Formula	Space group	Method	Shortest bond length from Cr to its first coordination sphere [angstrom]	Maximum first-shell bond length around chromium [angstrom]
CrPdO2	C2/m, monoclinic	LDA	1.930	1.931